Task: estimate the PBEsol result for a (112̄0) slab of NaLi₄NBr₂ (space group #166) (9.5 Å film).
Answer: calculated band gap 1.2 eV

Task: estimate the r2SCAN result for a (0001) slab of Ag₂ZrCl₆ (space group #148) (11.7 Å film).
Answer: calculated band gap 2.8 eV

Task: estimate the HSE12s result for a (110) slab of Au₂AgZn (space group #123) (10.4 Å film) (remark: doubtful).
Answer: E_vac − EF 4.5 eV

Q: What does r2SCAN give for GaSn₁₅Si₁₂Ge₂₀ (space group #1)?
A: The lattice constant a is 10.75 angstrom, the unit-cell parameter b is 10.75 angstrom and the lattice parameter c is 11.00 angstrom.

Q: What does HSE12 give for the (100) surface of La4InTe3 (space group I4/mmm) (16.0 Å film)?
A: The E_vac − EF is 3.1 eV.

Q: What does HSE06@PBE give for a (100) slab of PbFCl-type yttrium oxychloride (5.8 Å film)?
A: The calculated smallest direct gap is 5.450 eV.

Task: estimate the GLLB-SC result for Ga₂SeS (space group #160).
Answer: calculated smallest direct gap 2.243 eV

Task: estimate the MACE-MPA-0 (machine-learned potential) result for CsRb2MgBr5 (space group Immm).
Answer: frequency of the lowest Γ-point optical mode (negative values denote imaginary frequencies) 25.86 1/cm

Task: estimate the r2SCAN result for a neutral missing copper atom in MgScPtCu (space group #216) (32-atom cell, from the pure elements).
Answer: ΔEf 0.2 eV

Task: estimate the PBEsol result for a (001) slab of iron(II) niobate (space group #12) (6.0 Å film).
Answer: magnetic moment 0.4 Bohr magnetons per atom

Q: What does r2SCAN+rVV10 give for a bromine atom occupying a silver lattice site in silver tricyanomethanide (space group #46) (1 in 4)?
A: The lattice constant a is 7.729 angstrom, the lattice parameter c is 6.546 angstrom, the mean distance between the dopant and its 3 nearest neighbours is 2.342 angstrom and the relative change in volume per atom is 2.257 %.

Q: What does LDA give for Zr4NiZn3 (space group P4/mmm)?
A: The electronic DOS in a window of about ±0.2 eV centered on the Fermi energy is 0.865 states/eV per atom.

Q: What does HSE06 give for a (110) slab of Y₂ZnIn (space group #225) (5.1 Å film) (remark: doubtful: it includes the strain energy of another functional's geometry)?
A: The E_surf is 1.1 J/m^2.

Task: estimate the SG4 result for Ag₂Ga₃Al₆ (space group #166).
Answer: electronic DOS in a window of about ±0.4 eV centered on the Fermi energy 0.352 states/eV per atom

Q: What does LDA give for Ga13Pb2As12Sb3 (space group Cm) (far pair)?
A: The calculated gap between the highest occupied and lowest unoccupied levels is 0.000 eV.

Q: What does r2SCAN give for a (110) slab of Ti₄IrAu (space group #123) (6.4 Å film)?
A: The E_surf is 2.1 J/m^2.

Q: What does rVV10 give for a bismuth atom occupying a molybdenum lattice site in MoVS₂Se₂ (space group #187) (1 in 4)?
A: The lattice constant a is 3.367 angstrom, the lattice parameter c is 12.47 angstrom, the mean distance between the dopant and its 6 nearest neighbours is 2.824 angstrom and the relative change in volume per atom is 4.447 %.

Task: estimate the HSE06 result for a (100) slab of MgLaCuGa₂ (space group #119) (6.4 Å film) (remark: doubtful: it includes the strain energy of another functional's geometry).
Answer: E_surf 1.2 J/m^2

Task: estimate the r2SCAN+rVV10 result for a neutral missing antimony atom (site 2 of 3) in ScSb₃Se₄Te₂ (space group #1) (30-atom cell, from the pure elements) (remark: doubtful: it includes the strain energy of another functional's geometry).
Answer: ΔEf 2.2 eV

Q: What does vdW-DF2 give for La₂Pt₃As (space group #69)?
A: The electronic DOS in a window of about ±0.4 eV centered on the Fermi energy is 0.490 states/eV per atom.

Task: estimate the r2SCAN+D3(BJ) result for TaWMoSe₆ (space group #8).
Answer: average interlayer spacing 6.397 angstrom

Q: What does HSEsol give for a (112̄0) slab of Ag₆InAl (space group #148) (3.8 Å film) (remark: doubtful: it includes the strain energy of another functional's geometry)?
A: The E_surf is 1.0 J/m^2.

Task: estimate the LDA result for a (110) slab of MgNbCo₂ (space group #225) (4.2 Å film).
Answer: magnetic moment 0.0 Bohr magnetons per atom

Q: What does PBEsol give for the (10-10) surface of IrAl6Si2 (space group P-62m) (11.5 Å film)?
A: The E_surf is 1.1 J/m^2.

Task: estimate the PBEsol result for Mo₃RuCo₂Si₃ (space group #156).
Answer: V/N 15 Å^3/atom

Q: What does AM05 give for a titanium atom occupying an yttrium lattice site in ThSi2-type yttrium disilicide (1 in 10)?
A: The electronic DOS in a window of about ±0.4 eV centered on the Fermi energy is 0.469 states/eV per atom.

Task: estimate the r2SCAN result for In substituting for Ge (site 1 of 3) in Ti5Pt3Ni2Ge5 (space group C2) (1 in 10).
Answer: lattice constant a 13.05 angstrom, unit-cell parameter b 5.855 angstrom, lattice parameter c 9.230 angstrom, mean distance between the dopant and its 10 nearest neighbours 2.814 angstrom and relative change in volume per atom 1.534 %

Task: estimate the N12 result for Ca3Ru4Ge4 (space group I-43m).
Answer: electronic DOS in a window of about ±0.4 eV centered on the Fermi energy 0.538 states/eV per atom

Q: What does rev-vdW-DF2 give for the (110) surface of W2MoGe2Si4 (space group I4mm) (6.9 Å film)?
A: The electronic DOS in a window of about ±0.2 eV centered on the Fermi energy is 0.718 states/eV per atom.

Task: estimate the HISS result for a sheet of Sn₂ZnO₃ (space group #59) (2 layers).
Answer: calculated smallest direct gap 2.559 eV

Task: estimate the PET-MAD-S 1.6 (machine-learned potential) result for a neutral missing lanthanum atom in LaPdGeP (space group #129) (32-atom cell, from the pure elements).
Answer: ΔEf 5.2 eV

Task: estimate the EAM (force field) result for a (110) slab of MoSi2-type Zr₂Cu (11.3 Å film).
Answer: E_surf 1.3 J/m^2